First-principles data

Task: estimate the RPBE on r2SCAN+rVV10 geometries result for one Mn atom on free-standing monolayer 1H-WS2 with one S vacancy in the upper face (remark: not checked against measurements; assumes that the spin changes freely).
Answer: barrier to pass through the sheet from where it lands (from above) 5.00 eV and barrier to pass through the sheet from where it lands (from below) 2.80 eV

Task: estimate the HSE06+rVV10 on r2SCAN+rVV10 geometries result for one W atom on free-standing monolayer 1H-WSe2 with a vacancy of one W and all its six Se neighbours (remark: not checked against measurements; the empty opening is metastable; leaving the opening costs more).
Answer: barrier to pass through the sheet from where it lands 0.69 eV

Q: What does rev-vdW-DF2 on r2SCAN+rVV10 geometries give for one Ni atom on a free-standing graphene membrane with a F-terminated nanopore made by removing one six-membered ring, with 6 rim atoms bearing one F each (remark: not checked against measurements; a trap on the path costs more to leave)?
A: The barrier to pass through the sheet from where it lands is 1.18 eV.

Q: What does r2SCAN+rVV10 give for one W atom on free-standing monolayer 1H-WS2 with a vacancy of one W and all its six S neighbours (remark: not checked against measurements; the empty opening is metastable; assumes that the spin changes freely; leaving the opening costs more)?
A: The barrier to pass through the sheet from where it lands is 0.43 eV.

Q: What does rev-vdW-DF2 on r2SCAN+rVV10 geometries give for one Li atom on free-standing monolayer 1H-WS2 with a vacancy of one W and three of its S neighbours (cut from the upper face) (remark: not checked against measurements; leaving the opening costs more)?
A: The barrier to pass through the sheet from where it lands (from above) is 0.25 eV and the barrier to pass through the sheet from where it lands (from below) is 0.30 eV.

Q: What does HSE06+rVV10 on r2SCAN+rVV10 geometries give for one Re atom on free-standing pristine monolayer 1H-MoSe2 (remark: not checked against measurements; a trap on the path costs more to leave)?
A: The barrier to pass through the sheet from where it lands is 0.05 eV.

Task: estimate the HSE06+rVV10 on r2SCAN+rVV10 geometries result for one Ag atom on free-standing monolayer 1H-WS2 with a vacancy of one W and three of its S neighbours (cut from the upper face) (remark: not checked against measurements; leaving the opening costs more).
Answer: barrier to pass through the sheet from where it lands (from above) 0.49 eV and barrier to pass through the sheet from where it lands (from below) 0.43 eV

Task: estimate the r2SCAN+rVV10 result for 1T-HfS$_{2}$ monolayer, free-standing, with one top-side S point vacancy and one Hf atom (remark: not checked against measurements).
Answer: barrier to pass through the sheet from where it lands (from above) 2.34 eV and barrier to pass through the sheet from where it lands (from below) 2.67 eV

Task: estimate the RPBE on r2SCAN+rVV10 geometries result for one Bi adatom on free-standing monolayer h-BN with a four-atom hole (one N and its three neighbours) whose 6 rim atoms are replaced by O (remark: not checked against measurements; assumes that the spin changes freely).
Answer: barrier to pass through the sheet from where it lands 3.00 eV

Task: estimate the r2SCAN+rVV10 result for one K atom on free-standing monolayer h-BN with a four-atom hole (one N and its three neighbours) (remark: not checked against measurements; leaving the opening costs more).
Answer: barrier to pass through the sheet from where it lands 0.42 eV

Task: estimate the RPBE on r2SCAN+rVV10 geometries result for single Bi atom on free-standing ML 1H-WS$_{2}$ with one empty S column (remark: not checked against measurements).
Answer: barrier to pass through the sheet from where it lands 5.98 eV

Task: estimate the rev-vdW-DF2 on r2SCAN+rVV10 geometries result for Ru (single atom) / free-standing pristine 1L 1H-MoTe$_{2}$ (remark: not checked against measurements; a trap on the path costs more to leave).
Answer: barrier to pass through the sheet from where it lands 0.51 eV

Task: estimate the r2SCAN+rVV10 result for one K atom on free-standing monolayer 1T-HfSe2 with two Se vacancies, one in each face and as close as they can be (remark: not checked against measurements; the empty opening is metastable).
Answer: barrier to pass through the sheet from where it lands 2.34 eV

Task: estimate the HSE06+rVV10 on r2SCAN+rVV10 geometries result for a single Al adatom on free-standing pristine graphene under 4% biaxial tensile strain (remark: not checked against measurements).
Answer: barrier to pass through the sheet from where it lands 7.48 eV

Task: estimate the HSE06+rVV10 on r2SCAN+rVV10 geometries result for one Na adatom on Stone-Wales-defective free-standing graphene (remark: not checked against measurements).
Answer: barrier to pass through the sheet from where it lands 9.07 eV

Task: estimate the rev-vdW-DF2 on r2SCAN+rVV10 geometries result for one Sb atom on free-standing monolayer 1H-MoS2 with Re in place of one Mo (remark: not checked against measurements; a trap on the path costs more to leave).
Answer: barrier to pass through the sheet from where it lands 5.84 eV

Task: estimate the RPBE on r2SCAN+rVV10 geometries result for single Ni atom on freestanding 1T-ZrS$_{2}$ monolayer with two S vacancies at nearest sites on opposite faces (remark: not checked against measurements; the empty opening is metastable).
Answer: barrier to pass through the sheet from where it lands 1.45 eV

Q: What does r2SCAN+rVV10 give for Sb (single atom) / free-standing pristine 1L 1H-MoSe$_{2}$ (remark: not checked against measurements; assumes that the spin changes freely)?
A: The barrier to pass through the sheet from where it lands is 4.60 eV.

Task: estimate the RPBE on r2SCAN+rVV10 geometries result for one Ag atom on free-standing graphene with a single C vacancy, at 4% biaxial tension (remark: not checked against measurements; leaving the opening costs more).
Answer: barrier to pass through the sheet from where it lands 1.91 eV

Q: What does HSE06+rVV10 on r2SCAN+rVV10 geometries give for Pb single atom on suspended monolayer h-BN with a single V_B defect (remark: not checked against measurements; leaving the opening costs more)?
A: The barrier to pass through the sheet from where it lands is 4.47 eV.

Task: estimate the rev-vdW-DF2 on r2SCAN+rVV10 geometries result for Hf adatom on pristine freestanding monolayer h-BN (remark: not checked against measurements).
Answer: barrier to pass through the sheet from where it lands 3.59 eV

Q: What does rev-vdW-DF2 on r2SCAN+rVV10 geometries give for one Rh atom on free-standing monolayer GaSe with one Se vacancy in the upper face (remark: not checked against measurements; from below, a trap on the path costs more to leave; leaving the opening costs more)?
A: The barrier to pass through the sheet from where it lands (from above) is 2.10 eV and the barrier to pass through the sheet from where it lands (from below) is 0.22 eV.

Task: estimate the r2SCAN+rVV10 on rev-vdW-DF2 geometries result for Cr (single atom) / free-standing pristine 1L 1H-TaS$_{2}$ (remark: not checked against measurements; assumes that the spin changes freely; noisy, as this method makes the sheet falsely magnetic).
Answer: barrier to pass through the sheet from where it lands 3.73 eV

Q: What does r2SCAN+rVV10 give for Ti single atom on suspended monolayer h-BN with a single V_B defect (remark: not checked against measurements; leaving the opening costs more)?
A: The barrier to pass through the sheet from where it lands is 1.28 eV.

Task: estimate the HSE06+rVV10 on r2SCAN+rVV10 geometries result for one Pt adatom on free-standing 1L 1H-MoS$_{2}$ with one substitutional Re (Re_Mo) (remark: not checked against measurements; the top is a crossing of two electronic states).
Answer: barrier to pass through the sheet from where it lands 3.19 eV

Task: estimate the rev-vdW-DF2 on r2SCAN+rVV10 geometries result for an isolated Li atom on suspended defect-free single-layer 2H-MoS$_{2}$, strained 2% biaxially in tension (remark: not checked against measurements; the saddle is unconfirmed; assumes that the spin changes freely).
Answer: barrier to pass through the sheet from where it lands 4.01 eV

Q: What does r2SCAN+rVV10 give for one Pb atom on free-standing graphene with a Stone-Wales defect (remark: not checked against measurements)?
A: The barrier to pass through the sheet from where it lands is 8.37 eV.

Q: What does RPBE on r2SCAN+rVV10 geometries give for single Hf atom on freestanding monolayer 1H-MoS$_{2}$ with one Mo and its six coordinating S atoms removed (remark: not checked against measurements; may not be converged; the empty opening is metastable; leaving the opening costs more)?
A: The barrier to pass through the sheet from where it lands is 0.56 eV.

Q: What does RPBE on r2SCAN+rVV10 geometries give for one W adatom on free-standing monolayer h-BN with a four-atom hole (one N and its three neighbours) whose 6 rim atoms are replaced by O (remark: not checked against measurements; assumes that the spin changes freely)?
A: The barrier to pass through the sheet from where it lands is 1.67 eV.

Task: estimate the HSE06+rVV10 on r2SCAN+rVV10 geometries result for one Zr atom on free-standing graphene with a divacancy whose 4 rim atoms are each terminated by one H (remark: not checked against measurements; leaving the opening costs more).
Answer: barrier to pass through the sheet from where it lands 1.36 eV

Task: estimate the rev-vdW-DF2 on r2SCAN+rVV10 geometries result for one Ti atom on free-standing pristine graphene, at 2% biaxial tension (remark: not checked against measurements; assumes that the spin changes freely).
Answer: barrier to pass through the sheet from where it lands 6.14 eV

Task: estimate the HSE06+rVV10 on r2SCAN+rVV10 geometries result for an isolated Cu atom on suspended defect-free single-layer 2H-WSe$_{2}$, strained 6% biaxially in tension (remark: not checked against measurements).
Answer: barrier to pass through the sheet from where it lands 0.85 eV